We ran r2SCAN meta-GGA on a potassium interstitial paired with an aluminum-on-silicon substitution (K_i–Al_Si) in α-quartz SiO2 (charge 0) and found that its Bader charge of O (one atom 3.6 Å from the defect's centre) is -1.62 e, its Bader charge of O (one atom 3.7 Å from the defect's centre) is -1.62 e, its Bader charge of O (one atom 3.8 Å from the defect's centre) is -1.63 e, its Bader charge of Si (one atom 4.0 Å from the defect's centre) is 3.22 e and its Bader charge of Si (one atom 4.3 Å from the defect's centre) is 3.23 e.
We ran r2SCAN meta-GGA on a lithium-on-gallium substitution paired with a calcium-on-gallium substitution (LiGa–CaGa) in monoclinic Ga2O3 (charge -1, on the Ga site with 4 O at 1.84 to 1.87 Å and the Ga site with 6 O at 1.94 to 2.07 Å) and found that its Bader charge of O (one atom 1.4 Å from the defect's centre) is -0.73 e, its Bader charge of O (one atom 1.8 Å from the defect's centre) is -1.34 e, its Bader charge of O (one atom 2.4 Å from the defect's centre) is -0.73 e, its Bader charge of Ga (one atom 2.6 Å from the defect's centre) is 1.88 e, its Bader charge of O (mean over 2 atoms 2.7 Å from the defect's centre) is -1.33 e and its Bader charge of O (one atom 2.9 Å from the defect's centre) is -1.33 e.
When a surface O atom (bonded to Ga, Zn and In, and to In of the adsorbate; 2.0 Å below the adsorbate-free surface's top heavy atom) beside the adsorbed product of the step O-In(acac)2* + H2O → O-In(OH)(acac)* + Hacac (earlier: In(acac)3 binds at O-H and loses acac as Hacac) on amorphous InGaZnO4 surface with OH at an areal density of 6.9 nm⁻² (coverage 0.86 per nm²) is calculated with r2SCAN on r2SCAN+rVV10 geometries (remark: one small patch, and a learned potential made the glass; the surface is metastable, as it has a lower form; the product may have lower forms), the Bader charge of O (ground state) is -1.28 e and the Bader charge of O (with the core hole, counting its charge) is -0.80 e.
We ran r2SCAN meta-GGA on N on O's site next to Si on Hf's site in HfSiO4 (I41/amd) (charge +1, atom: O with 1 N at 1.52 Å, 1 Si at 1.70 Å and 1 Hf at 2.29 Å, 1.5 Å from the defect) and found that its Bader charge of O (ground state) is -1.07 e and its change in the Bader charge of O (from the perfect crystal) is 0.41 e.
We ran r2SCAN meta-GGA on Mg on Hf's site next to Ti on Hf's site in monoclinic HfO2 (P21/c) (charge 0) and found that its Bader charge of O (one atom 1.2 Å from the defect's centre) is -1.30 e, its Bader charge of O (one atom 1.9 Å from the defect's centre) is -0.73 e, its Bader charge of O (one atom 2.3 Å from the defect's centre) is -1.25 e, its Bader charge of O (one atom 2.6 Å from the defect's centre) is -1.38 e, its Bader charge of O (one atom 2.9 Å from the defect's centre, the lower in value of 2 sorts there) is -1.33 e and its Bader charge of O (one atom 2.9 Å from the defect's centre, the higher in value of 2 sorts there) is -1.25 e.
When an O atom (in O3Ru; bonded to Ru, and to 2 Si of the surface) of reacted RuO4 (split into O2Ru (on Ge and Si), O (on Ge and Si) and O (on Si)) on Si0.5Ge0.5(100)-(2×1), with one Cl on each dimer atom (coverage 0.82 per nm²) is calculated with r2SCAN on r2SCAN+rVV10 geometries (remark: one random arrangement of the alloy; other products may be lower), the Bader charge of O (ground state) is -1.59 e, the Bader charge of O (with the core hole, counting its charge) is -0.98 e and the adsorbate's gain of Bader electrons with the core hole (which overstates the charge transfer) is 0.35.
We ran r2SCAN on r2SCAN+rVV10 geometries on an O atom (in C5H7O2; bonded to C, and to 3 La of the surface) of reacted acetylacetone (enol) (split into C5H7O2 (on La) and H (on O)) on bare hexagonal La2O3(0001) (coverage 0.83 per nm²) (remark: other products may be lower; a little less sure, as it converged slowly) and found that its Bader charge of O (with the core hole, counting its charge) is -0.76 e and its adsorbate's gain of Bader electrons with the core hole (which overstates the charge transfer) is 0.16.
When a surface O atom (bonded to H and Zr, and to Ta of the adsorbate; donating an H bond to O; 0.9 Å above the adsorbate-free surface's top heavy atom) beside reacted Ta(NMe2)5 (turned into C10H31N5Ta (with H from the slab, on O)) on hydroxylated monoclinic ZrO2 (-111) facet with 4.5 μ-OH groups per nm² (coverage 0.75 per nm²) is calculated with r2SCAN on r2SCAN+rVV10 geometries (remark: other products may be lower), the Bader charge of O (ground state) is -1.33 e and the Bader charge of O (with the core hole, counting its charge) is -0.87 e.
When a surface O atom (bonded to H and Zn; accepting an H bond from O; 0.6 Å above the adsorbate-free surface's top heavy atom) beside the adsorbed product of the step OH* + H2O2 → OOH* + H2O on hydroxylated (0001) surface of wurtzite ZnO with 5.6 bridging OH groups per nm² (coverage 0.92 per nm²) is calculated with r2SCAN on r2SCAN+rVV10 geometries (remark: the slab has an unscreened polarization field; the product may have lower forms), the Bader charge of O (ground state) is -1.27 e and the Bader charge of O (with the core hole, counting its charge) is -0.80 e.
When an additional O atom in a-W64B20N16 (in one cell, at the highest saddle of the easiest endless path, with nearby atoms W 1.93, W 1.98, W 2.10 Å away) is calculated with r2SCAN meta-GGA (remark: a learned potential made the glass), the Bader charge of O is -1.16 e, the rough partial volume of O is 10.6 Å³ and the largest displacement of a host atom (one of N) is 0.56 Å.
When a surface O atom (bonded to H, and to Zr of the adsorbate; donating an H bond to Cl; level with the adsorbate-free surface's top heavy atom) beside reacted ZrCl4 (split into Cl3HOZr (with OH from the slab, on O) and Cl (on Ge)) on Ge(100)-(2×1) with every dimer capped by one OH and one H, the OH groups aligned on one side of the row (coverage 0.78 per nm²) is calculated with r2SCAN on r2SCAN+rVV10 geometries (remark: other products may be lower), the Bader charge of O (ground state) is -1.28 e and the Bader charge of O (with the core hole, counting its charge) is -0.82 e.
When an O atom (in C2CoNO3; bonded to C; O-C 1.17 Å) of reacted Co(CO)3(NO) (split into C2CoNO3 (on Ir) and CO (on Ir)) on bare Ir(111) (coverage 0.98 per nm²) is calculated with r2SCAN on r2SCAN+rVV10 geometries (remark: other products may be lower), the Bader charge of O (ground state) is -1.11 e, the Bader charge of O (with the core hole, counting its charge) is -0.73 e and the adsorbate's gain of Bader electrons with the core hole (which overstates the charge transfer) is 0.88.
We ran r2SCAN on r2SCAN+rVV10 geometries on an O atom (in C4O4W; bonded to C, and to 3 Ta of the surface; one of 3 alike) of the adsorbed product of the step W(CO)5* → W(CO)4* + CO* (earlier: W(CO)6 dissociates at its bond to CO) on bare Ta(110) (coverage 0.81 per nm²) (remark: the product may have lower forms) and found that its Bader charge of O (ground state) is -1.20 e, its Bader charge of O (with the core hole, counting its charge) is -0.78 e, its adsorbate's gain of Bader electrons with the core hole (which overstates the charge transfer) is 0.76 and its range of the initial-state O 1s shifts over the like atoms (highest less lowest) is 0.06 eV.
We ran r2SCAN on r2SCAN+rVV10 geometries on an O atom (bonded to H and C; accepting an H bond from O, donating 2 H bonds to O) of intact adsorbed 2,2,6,6-tetramethyl-3,5-heptanedione (enol) on amorphous Al2O3 with 7.2 OH per nm² (coverage 0.45 per nm²) (remark: one small patch, and a learned potential made the glass; the surface is metastable, as it has a lower form) and found that its Bader charge of O (ground state) is -1.23 e, its Bader charge of O (with the core hole, counting its charge) is -0.76 e and its adsorbate's gain of Bader electrons with the core hole (which overstates the charge transfer) is 0.11.
We ran r2SCAN on r2SCAN+rVV10 geometries on an O atom (bonded to 2 Si of the surface) of reacted N2O (split into N2 (with no bond to the surface) and O (on Si)) on Si(100)-(2×1) with every dimer capped by one NH2 and one H, the NH2 groups aligned on one side of the row (coverage 0.85 per nm²) (remark: other products may be lower) and found that its Bader charge of O (ground state) is -1.63 e, its Bader charge of O (with the core hole, counting its charge) is -0.96 e and its adsorbate's gain of Bader electrons with the core hole (which overstates the charge transfer) is 0.32.
When an O atom (bonded to 3 Al at 1.73 to 1.82 Å; 2.8 Å from the defect's centre; 3.3 Å into the amorphous Al2O3 from the electrode's outer plane) at N on O's site (1.2 Å outside the electrode's outer plane) in a stack of W(110)/a-Al2O3/W(110) (+6.2 O/nm²) is calculated with r2SCAN meta-GGA (remark: one small model of the interface; the stack has a lower, rebuilt form), the Bader charge of O (ground state) is -1.74 e and the gain of electrons on the atom with a core hole (in the bands within about 1 eV of the Fermi level) is 0.00.